r2SCAN meta-GGA predicts that Li₃ScCl₆ (C2/m, #12) has a formation energy of -2.2 eV per atom.

r2SCAN meta-GGA gives EuOs₂Si₂ (I4/mmm, #139) a formation energy of -0.6 eV per atom.

r²SCAN+U predicts that Hg₂MnF₆ (I4/m, #87) has a formation energy of -1.9 eV per atom.

GGA-PBE predicts that Ca2AuAs (Fm-3m) has a formation energy of -1.0 eV per atom.